Simulation summary

## ScNi2Ge3 in I4/mmm
DFT (r2SCAN) results
formation energy: -0.5 eV/atom